Calculated properties

| crystal | space group | functional | result |
|---|---|---|---|
| tetragonal scandium thiophosphate | #82 | r2SCAN+rVV10 | formation energy -0.93 eV/atom |
| tetragonal Au$_3$Ag$_2$ | #83 | r2SCAN meta-GGA | bulk modulus 133 GPa |